Simulation summary

amorphous InGaZnO4, Zn atom (neighbours O at 1.90, 1.96 and 1.98 Å; nearest metal Zn at 3.14 Å; 2.8 Å from the defect) at interstitial H (charge +1; as a hydroxyl; nearest metals Zn at 2.3 Å, Ga at 2.4 Å, Zn at 2.8 Å, In at 3.0 Å and Ga at 3.1 Å) by r2SCAN ΔSCF (remark: not checked against measurements; a learned potential made the glass; the structure isn't a minimum in HSE06; includes a lasting rearrangement of the glass; without the cell's charged background, about 0.2 eV higher per unit of positive charge) -> Zn 2p binding energy relative to the average for zinc in the defect-free film 0.62 eV